DFT results

TiSi (Pnma), Mg on Si's site | r²SCAN | Bader charge on Mg 1.25 e | Mg magnetic moment 0 Bohr magnetons | V_rel 7.8 Å^3 | closest Mg-Si contact 2.48 Å | closest Mg-Ti contact 2.62 Å
interstitial H near the interface of GeO2 on Ge(110), 5.6 Å into the amorphous GeO2 from interface 2, bonded to 1 O at charge +1, bonded to 1 O at charge -1 | r²SCAN (remark: one site in one model; its rebonding leaves an atom further out short of a bond; the H stays a proton, with its electrons on the stack's own atoms; the same calculation in HSE06 missed its lab check) | effective correlation energy U for defect charge q = 0 0.04 eV
single Nb adatom on bare CoSi2(111), ending in a Si-Co-Si trilayer | r2SCAN+rVV10 | closest Si separation at the energetically most favourable adsorption site 2.50 Å | elevation above the unadsorbed surface's outermost atom at the energetically lowest site 0.93 Å | Bader charge at the preferred adsorption site 0.99 e | size of the adatom's Hirshfeld spin moment at its lowest-energy binding site 0.00 Bohr magnetons
gas-phase dissociative electron attachment e⁻ + TiPh(OMe)3 → TiPh(OMe)2 + OCH3⁻ | PBE0-D3(BJ)//ωB97X-D3(BJ) (remark: not checked against measurements) | thermodynamic threshold energy at 0 K 2.74 eV
pristine Ta-terminated θ-TaN (0001) surface, ordered monolayer of the amine C4H11N (R-NH2 → RNH2*, R = butyl) | r2SCAN+rVV10 on rev-vdW-DF2 geometries (remark: not checked against measurements; the uncoated surface has a lower, rebuilt form; a small difference, which magnifies errors) | reaction energy per additional molecule as coverage goes from 3.84 to 4.48 nm⁻² (negative if favourable) -1.1 eV | reaction energy per additional molecule as coverage goes from 4.48 to 5.38 nm⁻² (negative if favourable) -1.0 eV
HCO on O/Ru(0001) at an O precoverage of 9.8 atoms/nm², 1.02 nm² cell | rev-vdW-DF2 (remark: this method missed its lab check on clean surfaces) | E_f [CH4(g)/H2O(g)/H2(g) reference] 1.64 eV
(101)-oriented α-cristobalite SiO2 with a single-silanol surface concentration of 4.9 × 10¹⁴ cm⁻², O atom (in C4H10O2Sb; bonded to C and Sb) of the adsorbed product of the step O-H* + Sb(OEt)3 → O-Sb(OEt)2* + EtOH, coverage 0.61 per nm² | r2SCAN on r2SCAN+rVV10 geometries (remark: the product may have lower forms) | atoms-in-molecules (AIM) charge on O in the ground state -1.19 e
hexagonal SiC (P63mc), substitutional P on the Si site at the C core of the vacancy Frank partial, 4H polytype, Burgers vector 1/4[0001], line along ⟨11-20⟩, fault plane (0001), lowest core structure found, one defect per 12.3 Å of line | r²SCAN (remark: this method missed its lab check in Si) | defect–dislocation binding energy at EF = EV + 0.57 eV, positive for attraction 0.62 eV | defect–dislocation binding energy at EF = EV + 1.74 eV, positive for attraction 0.62 eV
K-doped perovskite SrHfO3 with 1 V_O (2 K_Sr per 8 f.u.), lowest arrangement found, stress-free, space group Pm, pseudocubic axes a ≤ b ≤ c | PBEsol on r2SCAN+rVV10 geometries (remark: not checked against measurements) | mean Born effective charge Z*aa of Sr 2.41 e | avg. Sr Born effective charge (BEC, bb component) 2.53 e | avg. Sr Born effective charge (BEC, cc component) 2.53 e | mean Born effective charge Z*aa of K 1.24 e | avg. K Born effective charge (BEC, bb component) 1.14 e | avg. K Born effective charge (BEC, cc component) 1.19 e
amorphous mixed oxide of indium, gallium and zinc in the atomic proportions 3:1:2, In atom (bonded to 4 O; to 5 O without the defect; 3.29 Å from the defect) at an O vacancy with one H 2.1 Å away (charge -1; as H on metal; the missing O was bonded to 3 In; the metals nearest to the vacant site are In at 1.8 Å, In at 2.1 Å, In at 2.5 Å, In at 3.7 Å and In at 3.7 Å) | HSE06 on r2SCAN geometries (remark: such values missed their lab check, which had only other elements; a learned potential made the glass; the structure isn't a minimum in HSE06; it may ionize in a larger cell; metals trap two of the electrons, and in HSE06 such forms are almost never as stable as charge +1) | quadrupole coupling constant C_Q of ¹¹⁵In 298 MHz
HfF4(100), reaction Hf* + 4 F* + 4 CF3COOH(g) → Hf vacancy + Hf(CF3COO)4(g) + 4 HF(g) at a top Hf atom (originally bonded to 6 F), 1.52 nm² cell | HSE06-D3(BJ)//r2SCAN+rVV10 (remark: r2SCAN+rVV10 missed its lab check on which materials etch) | overall reaction energy, normalised to the number of atoms removed 3.98 eV
the aqueous cleavage of the Si-N bond of Si(NH2)2F-NHSiH3 (a cluster model of silicon nitride) by H3PO4, 6 further explicit waters, etchant at 1 mol/L, associative path | ωB97M-V/SMD//B3LYP-D4 (remark: this method missed its lab check; in ωB97M-V/SMD it lies below a neighboring minimum, so is no barrier from that side) | Gibbs free energy of TS5 (H transfer) relative to the separated reactants at 25 °C -61.1 kJ/mol
cubic ZnTe (F-43m), Pb substitutional on Zn | DD-RSH-CAM | minimum Pb–Te interatomic distance in charge state -1 2.96 Å | lead displacement from the lattice site in the -1 charge state 1.28 Å | minimum Pb–Zn interatomic distance in charge state -2 2.69 Å | lead displacement from the lattice site in the -2 charge state 1.47 Å
chlorinated α-Al2O3(0001), with 5.1 terminal Cl and 5.1 bridging OH per nm², C atom (in C4H12NSi; bonded to 2 H, N and C; one of 2 alike) of the adsorbed product of the step O-H* + SiH2(NEt2)2 → O-SiH2(NEt2)* + HNEt2, coverage 0.73 per nm² | PBEsol ΔSCF on r2SCAN+rVV10 geometries (remark: its lab check passed, but had no case like this; the product may have lower forms) | binding energy Eb of the carbon 1s level with respect to the vacuum level of the surface without adsorbates (calibrated to one measured line) 291.67 eV
the reaction MoCp(CO)2(NO)* → Mo(CO)2(NO)* + (Cp)* on Mo(321) precovered with 10.8 H per nm², 1.67 nm² cell | harmonic transition-state theory on r2SCAN+rVV10//rev-vdW-DF2 (remark: the same calculation in rev-vdW-DF2 missed its lab check on clean surfaces' barriers; the barrier may be far too high, as the path may not begin at the reactant's lowest pose; only an estimate, as no saddle converged; may be too fast, as any rise to the separated fragments isn't counted) | log10(sr) at 300 °C, with sr the reactive sticking coefficient without blocking by the layer 0.0
Nb_6 on unpassivated Si(100) p(2×2) (buckled-dimer reconstruction), lowest form found, unreacted with the surface | HSE06+D3(BJ)//r2SCAN+rVV10 (remark: the same calculation in r2SCAN+rVV10 missed its lab check; an atom lies within the surface; rests on an intact structure that is metastable against reacting with the surface; the flat form isn't level) | Eb/n relative to isolated gas-phase atoms (positive = bound) 6.24 eV | binding energy relative to separate adsorbed clusters of 4 and 2 atoms (positive if bound) 0.89 eV
HfZrO4 (Pc), La substitutional on Zr complexed with a Ti substitutional on Hf, polar orthorhombic phase, Hf and Zr in alternate (001) planes, charge 0, spin 1/2, about C1 symmetry, nucleus: Zr with 7 O at 2.03 to 2.29 Å, 2.17 Å from the atom with the most spin | DD-PBE0 on HSE06 geometries (remark: a lower, rearranged state exists; the isotropic part lacks core polarization) | ⁹¹Zr anisotropic hyperfine coupling constant b (A∥ = a + 2b) -0.47 MHz
isolated h-BN monolayer, one impact of a neutral 5 eV Cl atom, incident along the normal, on a line that passes 0.71 Å from B at the top and 0.73 Å from N at the top, slab at 0 K, depths below the host's highest atom, negative above it | r2SCAN molecular dynamics (remark: one trajectory, not a mean) | ΔPE at 165.9 fs 2.59 eV | ΔPE at 207.8 fs 1.99 eV
the gas-phase ligand exchange AlH(CH3CH(CH3)O)(CH3) + SiH4 → AlH2(CH3CH(CH3)O) + SiH3CH3 | transition-state theory with Eckart tunneling on r2SCAN-D4//ωB97X-D3(BJ) (remark: not checked against measurements) | log10(k∞/cm³ molecule⁻¹ s⁻¹) at 100 °C -28.1 | log10(k∞/cm³ molecule⁻¹ s⁻¹) at 200 °C -25.1 | log10(k∞/cm³ molecule⁻¹ s⁻¹) at 300 °C -23.2 | log10(k∞/cm³ molecule⁻¹ s⁻¹) at 400 °C -21.8
amorphous mixed oxide of indium, gallium and zinc in the atomic proportions 3:1:1, O atom (of a hydroxyl; neighbours Ga at 1.96 Å (which has 6 O), In at 2.14 Å (5 O); H at 0.981 Å; 0.98 Å from the defect) at an O vacancy holding two H (charge +2; as one H on metal and a hydroxyl; the missing O was bonded to 2 In and 1 Ga; nearest metals Ga at 1.7 Å, In at 2.3 Å, In at 2.9 Å, In at 3.3 Å and Zn at 3.4 Å) | r2SCAN ΔSCF (remark: a learned potential made the glass; includes a lasting rearrangement of the glass; without the cell's charged background, about 0.2 eV higher per unit of positive charge) | core-electron binding energy shift ΔCEBE of O 1s from the O mean in the defect-free film 1.60 eV
pristine (0001) facet of Re, ordered monolayer of the phosphonic acid C6H7O3P (R-PO(OH)2 → RPO3H* + ½ H2, R = phenyl), 3.81 molecules per nm², 2 per cell | optB88-vdW on rev-vdW-DF2 geometries (remark: not checked against measurements) | SAM formation energy per molecule vs the unfunctionalized surface and gas-phase precursor (negative if exothermic) -2.74 eV
gallium zinc oxide (amorphous, 1 Ga per 2 Zn), O atom (bonded to 1 Ga and 2 Zn; 3.41 Å from the defect) at an O vacancy holding one H (charge +1; as H on metal; the missing O was bonded to 1 Ga and 3 Zn; nearest metals Ga at 1.7 Å, Zn at 2.2 Å, Zn at 2.3 Å, Zn at 2.6 Å and Zn at 3.4 Å) | HSE06 on r2SCAN geometries (remark: such values missed their lab check; a learned potential made the glass) | ¹⁷O quadrupole coupling C_Q (eQV_zz/h) 4.95 MHz
wurtzite CdSe (P63mc), Nb substitutional on Cd | r2SCAN+rVV10 with HSE06 band edges | no-phonon line energy for electron trapping by the defect in charge state +2 0.92 eV | reorganisation energy λ for electron capture by a centre of charge +2 0.29 eV | average vibrational quantum for electron capture by a centre of charge +2 24 meV | Huang–Rhys factor (lower bound) for electron capture in the +2 charge state 12.2 | classical nonradiative multiphonon (NMP) barrier for electron capture in charge state +2 0.34 eV | photoluminescence linewidth at 300 K for recombination of a conduction-band electron with the defect in charge state +2 0.30 eV
amorphous mixed oxide of indium, gallium and zinc in the atomic proportions 1:3:2, O atom (neighbours Ga at 1.92 Å (which has 4 O), Ga at 1.99 Å (4 O), Ga at 2.07 Å (5 O), Zn at 2.16 Å (4 O)), defect-free, quenched sample 5, 1 eV broadening, energy scale calibrated to ZnO's measured peak | LAK with a full core hole on r2SCAN geometries (remark: such values missed their lab check; a learned potential made the glass) | O K-edge absorption onset at a cross section of 0.25 Mb 532.82 eV | O K-edge XAS centroid (528–548 eV) 538.40 eV | oxygen K-edge absorption peak energy (1st of 2 peaks) 534.5 eV | energy of the 2nd of 2 peaks in the O K-edge XANES 537.3 eV